Calculated properties

formula	symmetry	system	functional	remark	substitutional energy [eV]
AlGa3P2Sb2	Cm, monoclinic	substitutional Se impurity at the Sb site (SeSb) (next to 2 Al and 2 Ga), substitution level 1/8	PET-OMAD-S (machine-learned potential)	-	-0.94
Al4AsP2Sb	P-42m, tetragonal	substitutional Se impurity at the P site (SeP), substitution level 1/8	RPBE+D3	doubtful: it includes the strain energy of another functional's geometry	0.36
AlAs2In2Sb	P3m1, trigonal	substitutional Si impurity at the Sb site (SiSb), biaxially strained by -1.6% in the ordered crystal's own (0001) plane, 1 out of 4	PBEsol	doubtful	0.45
t-O2Zr	-	substitutional La impurity at the Zr site (LaZr), substitution level 1/8	LDA	-	3.35
Cd4Mg2S3Se3	P-3m1, trigonal	substitutional I impurity at the S site (IS) (next to 6 Mg), substitution level 1/9	revTPSS	doubtful: it includes the strain energy of another functional's geometry	1.04
NiRuSi4	P4/mmm, tetragonal	substitutional Ag impurity at the Ru site (AgRu), substitution level 1/4	MACE-MPA-0 (machine-learned potential)	-	2.60
ordered Sn0.4Si0.6C	P3m1, trigonal	substitutional N impurity at the C site (NC) (site 5 of 5), substitution level 1/15	PBE	-	0.35
SSeTe2W2	P3m1, trigonal	substitutional As impurity at the Te site (AsTe) (site 2 of 2), substitution level 1/8	rev-vdW-DF2	-	0.38
AsGaInSb	R3m, rhombohedral	substitutional Pb impurity at the In site (PbIn), substitution level 1/7	PBE	doubtful	0.84
Bi2MnTe4	R-3m, rhombohedral	substitutional Cu impurity at the Mn site (CuMn), substitution level 1/4	MACE-MPA-0 (machine-learned potential)	doubtful: it includes the strain energy of another functional's geometry	0.35
FeLiP	P4/nmm, tetragonal	substitutional Co impurity at the Fe site (CoFe), substitution level 1/8	PBEsol	-	-0.29
Ta2NbN3	P-6m2	S substituting for N (next to 3 Nb and 3 Ta), 1 in 12	r2SCAN	doubtful: it includes the strain energy of another functional's geometry	2.68
beta-cristobalite O2Si	I-42d, tetragonal	substitutional Ga impurity at the Si site (GaSi), +1% (001) epitaxial strain, dopant fraction 1/8	PBEsol+D3	-	5.54
AlGa3N4	P3m1	S substituting for N (site 4 of 4), 1 in 16	PBE	doubtful: it includes the strain energy of another functional's geometry	2.36
Si5C2Ge3	C2	P substituting for Ge (site 1 of 2), 1 in 9	LAK	doubtful: it includes the strain energy of another functional's geometry	0.97
NbS3SeSn	Cm, monoclinic	substitutional As impurity at the S site (AsS) (site 5 of 6), substitution level 1/18	PET-MAD-S 1.6 (machine-learned potential)	doubtful: it includes the strain energy of another functional's geometry	1.59